We ran DFT (PBEsol) on AlAsB2P2 (I-4m2) and found that its average volume per atom is 15.0 Å³ per atom. We ran PET-MAD-S 1.6 (machine-learned potential) on cadmium indium sulfide (I-42m) (sheared by +1.5% between the [001] and [100] axes) and found that its ΔE vs. the undeformed cell is 0.364 meV atom⁻¹ and its shearing stress is 0.303 GPa. When N3TaV2 (R32) is calculated with LDA (VWN), the density of electronic states g(E) within roughly 0.2 eV on either side of the Fermi level is 0.134 states/eV per atom. We ran optB88-vdW on HTaTe2 (R3m) and found that its ΔE_f is -0.39 eV atom⁻¹. When ordered Sn0.5Si0.5O2 (P2221) is calculated with DFT (PBEsol) (remark: without LO-TO splitting), the highest Γ-point phonon frequency is 1046 1/cm. When NaLiScMnSe4 (P2/m) is calculated with HSE06 hybrid DFT, the average volume per atom is 21.4 Å³ per atom. We ran r2SCAN meta-GGA on HgZnSn2Sb4 (I-4) (at 4.5 GPa) (remark: without LO-TO splitting) and found that its highest Γ-point phonon frequency is 216 1/cm. We ran r2SCAN meta-GGA on Fe4Si3Ti (P4/mmm) (remark: without LO-TO splitting) and found that its highest Γ-point phonon frequency is 495 1/cm.